Computed values

an As vacancy near the interface of HfO2 on Ga-terminated GaAs(001), 4.7 Å into the GaAs from interface 1, the upper cation-terminated (001) face of GaAs against HfO2, at a site bonded to 4 Ga
functional: HSE06
remark: one site in one model; a metastable level; the defect moves or rebonds away from this site; not converged with the cell's size; this method missed its lab check; includes rebonding
vertical trap level above EV of GaAs, charge state -1 → -2: 1.84 eV
E_relax after vertical transition (-1 → -2): 0.58 eV
vertical trap level above EV of GaAs, charge state -2 → -1: 0.58 eV
E_relax after vertical transition (-2 → -1): 0.68 eV
configuration coordinate displacement ΔQ for the -1/-2 transition: 7.6 amu^½ Å

As-vacancy defect close to the Al2O3-on-GaAs(001) interface (GaAs termination: Ga), 4.7 Å into the GaAs from interface 1, the upper cation-terminated (001) face of GaAs against Al2O3, site bonded to 4 Ga
functional: HSE06
remark: one site in one model; a metastable level; the defect moves or rebonds away from this site; this method missed its lab check; includes rebonding
vertical trap level above EV of GaAs, charge state -1 → -2: 1.62 eV
E_relax after vertical transition (-1 → -2): 0.48 eV
vertical trap level above EV of GaAs, charge state -2 → -1: 0.41 eV
E_relax after vertical transition (-2 → -1): 0.73 eV
configuration coordinate displacement ΔQ for the -1/-2 transition: 11.9 amu^½ Å